Computed values

At the r2SCAN meta-GGA level, tetragonal Ta-Ti compound TaTi (P4/nmm, #129) (2/2 superlattice) shows an average DOS within approximately ±0.4 eV of the Fermi level of 1.617 states/eV per atom.

At the GGA-PBEsol level, Cr3Mo3Ge2 (R32) (1 + 1 superlattice) shows an average DOS within approximately ±0.4 eV of the Fermi level of 0.675 states/eV per atom, a polycrystalline shear modulus in the Voigt-Reuss-Hill approximation of 128.1 GPa, a Hill Young's modulus E_H of 328.5 GPa, a highest zone-center phonon frequency of the computed cell of 283.7 cm-1, a VRH Poisson's ratio of 0.282 and a polycrystalline P-wave velocity of 6.769 km s⁻¹.

At the TM level, cubic iron cobalt ruthenium germanide (FeCoRuGe) (F-43m, #216) (1/1 superlattice) shows an average DOS within approximately ±0.4 eV of the Fermi level of 0.612 states/eV per atom, a spin polarization near the Fermi level of -27.81 % and a largest local spin magnetic moment μ_spin of 2.950 μ_B.

At the rev-vdW-DF2 level, monoclinic HfZrI4Cl2 (C2, #5) (1/1 superlattice) (remark: doubtful) shows an average DOS within approximately ±0.4 eV of the Fermi level of 0.542 states/eV per atom.

At the HSE06 hybrid DFT level, hexagonal Al-Ag compound AlAg (P-6m2, #187) (3/3 superlattice) shows an average DOS within approximately ±0.4 eV of the Fermi level of 0.345 states/eV per atom.

At the rMS-RPBEl level, HfSnPb (Amm2) (1 + 1 superlattice) shows an average DOS within approximately ±0.4 eV of the Fermi level of 0.414 states/eV per atom.

At the r2SCAN meta-GGA level, rhombohedral cadmium titanium carbide (CdTi2C) (R-3m, #166) shows an average DOS within approximately ±0.4 eV of the Fermi level of 0.486 states/eV per atom.

According to TASK, trigonal Fe-In-Ga compound Fe4InGa (P-3m1, #164) (1/1 superlattice) has an average DOS within approximately ±0.4 eV of the Fermi level of 0.321 states/eV per atom, a spin polarization near the Fermi level of -9.68 % and a largest local spin magnetic moment μ_spin of 2.676 μ_B.

At the r2SCAN meta-GGA level, rhombohedral Ba-Ir-Pt compound Ba2Ir3Pt (R-3m, #166) shows an average DOS within approximately ±0.4 eV of the Fermi level of 0.764 states/eV per atom, a polycrystalline shear modulus in the Voigt-Reuss-Hill approximation of 44.64 GPa, a Hill Young's modulus E_H of 120.8 GPa, an elastic stiffness coefficient c11 of 194.9 GPa, an elastic stiffness coefficient c12 of 133.1 GPa and an elastic stiffness coefficient c13 of 93.88 GPa.

According to optPBE-vdW, hexagonal Zn-Pd compound ZnPd3 (P63/mmc, #194) has an average DOS within approximately ±0.4 eV of the Fermi level of 0.858 states/eV per atom.

At the r2SCAN+rVV10 level, monoclinic Ti2Ni2SiGe (P21/m, #11) (2/2 superlattice) shows an average DOS within approximately ±0.4 eV of the Fermi level of 0.476 states/eV per atom.

At the r2SCAN meta-GGA level, monoclinic titanium tungsten carbide (Ti2W2C3) (C2/m, #12) shows an average DOS within approximately ±0.4 eV of the Fermi level of 0.330 states/eV per atom.

At the PBEsol+D3(BJ)+SOC level, orthorhombic Sn6TeSe (Pmmm, #47) (1/1 superlattice) (remark: doubtful) shows an average DOS within approximately ±0.4 eV of the Fermi level of 0.466 states/eV per atom.

According to GGA-PBEsol, B2 ScPd has an average DOS within approximately ±0.4 eV of the Fermi level of 0.722 states/eV per atom.

According to WC, orthorhombic Ag-Cu-Ni compound Ag2CuNi (Cmm2, #35) (2/2 superlattice) has an average DOS within approximately ±0.4 eV of the Fermi level of 0.697 states/eV per atom.

At the GGA-PBEsol level, Ti2PdIrSiGe (P21) (2 + 2 superlattice) shows an average DOS within approximately ±0.4 eV of the Fermi level of 0.609 states/eV per atom.

At the r2SCAN+D3(BJ) level, monoclinic Zr2Ti2TeSSe6 (Pm, #6) (1/1 superlattice) shows an average DOS within approximately ±0.4 eV of the Fermi level of 0.338 states/eV per atom.

According to SCAN, cubic W-Sn compound W3Sn (Pm-3n, #223) has an average DOS within approximately ±0.4 eV of the Fermi level of 0.486 states/eV per atom.

According to MGGAC, orthorhombic Mn2Pd4SiGe (Amm2, #38) (1/1 superlattice) has an average DOS within approximately ±0.4 eV of the Fermi level of 0.334 states/eV per atom, a spin polarization near the Fermi level of -12.10 % and a largest local spin magnetic moment μ_spin of 4.154 μ_B.

At the r2SCAN meta-GGA level, tetragonal Hf-Au compound Hf3Au (P4/mmm, #123) shows an average DOS within approximately ±0.4 eV of the Fermi level of 0.814 states/eV per atom.

According to GGA-PBEsol, beta′-NbRu has an average DOS within approximately ±0.4 eV of the Fermi level of 1.101 states/eV per atom.

According to LDA (VWN), NaCl-type indium(II) selenide has an average DOS within approximately ±0.4 eV of the Fermi level of 0.462 states/eV per atom.

According to r2SCAN meta-GGA, Nb2AlGa (I-4m2) (1 + 1 superlattice) has an average DOS within approximately ±0.4 eV of the Fermi level of 0.328 states/eV per atom.

At the WC level, LaAuCuGa2 (P4/nmm) shows an average DOS within approximately ±0.4 eV of the Fermi level of 0.551 states/eV per atom.

According to GGA-PBEsol, tetragonal zirconium palladium platinum germanide (ZrPdPtGe2) (I-4m2, #119) has an average DOS within approximately ±0.4 eV of the Fermi level of 0.576 states/eV per atom.

At the GGA-PBEsol level, Th2CuAgP2O2 (P-4m2) shows an average DOS within approximately ±0.4 eV of the Fermi level of 0.044 states/eV per atom.

According to DFT-LDA, orthorhombic Ba-Au-Sn compound BaAuSn (Pnma, #62) has an average DOS within approximately ±0.4 eV of the Fermi level of 0.603 states/eV per atom.

According to AM05, Cr10SnGe (Cmmm) (1 + 1 superlattice) has an average DOS within approximately ±0.4 eV of the Fermi level of 0.742 states/eV per atom.

At the vdW-DF-C09 level, MgCoPtSi2 (Amm2) (2 + 2 superlattice) shows an average DOS within approximately ±0.4 eV of the Fermi level of 0.493 states/eV per atom.

At the SCAN level, tetragonal Pt2Pd2SiGe (P4mm, #99) (1/1 superlattice) shows an average DOS within approximately ±0.4 eV of the Fermi level of 0.207 states/eV per atom.

At the r2SCAN meta-GGA level, monoclinic Ag-Pt-Cu compound AgPtCu2 (P2/m, #10) (3/3 superlattice) shows an average DOS within approximately ±0.4 eV of the Fermi level of 0.330 states/eV per atom.

At the DFT-LDA level, rhombohedral niobium disulphide (NbS2) (R-3m, #166) shows an average DOS within approximately ±0.4 eV of the Fermi level of 0.530 states/eV per atom.